formula  space group  case  functional  harmonic vibrational wavenumber [cm-1]  ω_harm (both defect ¹²C → ¹³C) [cm-1]
2H-MoS2  P6_3/mmc  complex formed by substitutional C on the S site and substitutional C on the S site, 2H polytype, at the measured lattice, charge -1, D3h symmetry, local vibrational mode: the highest of 5, shared by the defect's C and C  r2SCAN  710  684